We ran GGA-PBEsol on the (11-20) facet of rhombohedral Y-Co-Zn compound YCo2Zn (space group R3m) (4.0-Å-thick slab) and found that its computed band gap is 0.00 eV.
We ran HSE06 hybrid DFT on the (0001) surface of MgAg3 (space group P63/mmc) (9.5 Å film) and found that its computed band gap is 0.00 eV.
We ran HSE06 hybrid DFT on the (010) surface of HgGeSe (space group P21/m) (9.9 Å film) and found that its computed band gap is 0.42 eV.
When a 2D form of rhombohedral InSbO3 (space group R-3) (1-layer) is calculated with HSEsol, the computed band gap is 4.40 eV.
When monoclinic CoSeBr (space group C2/m) is calculated with r²SCAN+rVV10, the computed band gap is 0.95 eV.
We ran HSE06 hybrid DFT on the (100) facet of tetragonal Mg-Pt compound Mg5Pt3 (space group I4/mcm) (10.2-Å-thick slab) and found that its computed band gap is 0.00 eV.
We ran HSE06 hybrid DFT on monoclinic Ga3In3N5As (space group Cm) and found that its computed band gap is 0.00 eV.
When the (001) facet of beta-PbO2 (3.4-Å-thick slab) is calculated with GGA-PBEsol, the computed band gap is 1.12 eV. As measured, bulk PbO2 (β, P42/mnm) has an optical gap of 1.7 eV.